DFT results

| Compound | Symmetry | Method | Result | experimental value |
|---|---|---|---|---|
| K6Co2O5 (potassium cobalt oxide) | #136 | DFT-r2SCAN | antiferromagnetic ordering temperature 24 K; magnetic transition temperature from mean-field theory (MFT) 329 K; ΘCW -336 K; total magnon bandwidth W_mag 31 meV; maximum spin-wave velocity 12 km s⁻¹ | - |
| Co(N2H5)2(SO4)2 | #2 | r²SCAN+U+rVV10 | antiferromagnetic ordering temperature 1.9 K; magnetic transition temperature from mean-field theory (MFT) 7.1 K; ΘCW -7.3 K; total magnon bandwidth W_mag 1.2 meV; maximum spin-wave velocity 0.97 km s⁻¹; velocity of the slowest spin waves 0.06 km s⁻¹ | Néel temperature 1.6 K |